Simulation summary

Crystal; Symmetry; Functional; Atomic volume [Å³ per atom]
Zn₂Ru₃Nb₂; C2/m; DFT-r2SCAN; 15
Zn₆Ca₁₁Sb₁₂; C2/m; r2SCAN+rVV10; 27
CoFe₁₂Ge₃; Pm3̄m; DFT-r2SCAN; 12
VZn₂AcN₄; I4̄2m; DFT-r2SCAN; 13
Y3Ir2Si2; Pbcm; DFT-r2SCAN; 21
NiCr2V3(PO4)6; P1; r2SCAN+U; 12
Co₂Fe₇Zr₃; R3̄m; DFT-r2SCAN; 14
Mn₂NbTi₂; Cmcm; DFT-r2SCAN; 14
C₂₀H₁₂Br₅I; P1̄; r2SCAN+rVV10; 14
Al₃Ga₄InLa₂; P4̄m2; DFT-r2SCAN; 22
InPd₂Hf₂Sb; I4̄2d; DFT-r2SCAN; 21
Au₂FeY₅; Pbam; DFT-r2SCAN; 25